First-principles data

* clean Si(001)-(2×1) surface, band of the Si-Si stretch of SiH2 bonded to C and Si (mixed with the motion of the slab's own bonds; one mode per cell) at the reacting site after the step SiH3CH3(g) → SiH2CH3* + H* (at the two atoms of one dimer (bare Si and bare Si)), slab model with a cell area of 2.4 nm²: DFT-PBEsol (remark: not checked against measurements; the product may have lower forms) IR band intensity per simulation cell (electric field along the surface normal) 0.5 km/mol
* hydroxylated α-cristobalite SiO$_{2}$(101) (single silanols, 4.9 OH/nm²), band of the Mo-O stretch of O bonded to Mo and Si (mixed with the Si-O stretch of O bonded to Mo and Si; one mode per cell) at the reacting site after the step O-MoCl4* + H2O + H2O → O-MoCl3(OH)* + HCl + H2O (earlier: MoCl5 binds at O-H and loses Cl as HCl), slab model with a cell area of 1.6 nm²: rev-vdW-DF2 (remark: not checked against measurements; the product may have lower forms) IR band intensity per simulation cell (electric field along the surface normal) 350 km/mol